1. Ni replacing Al at the Σ9 (221) symmetric tilt boundary about [1-10] in CsCl-type NiAl, a single antisite in a boundary cell of area 0.74 nm²: DFT (r2SCAN) (remark: not checked against measurements) segregation energy from a substitutional site in bulk NiAl (negative if bound) (most stable site) -0.28 eV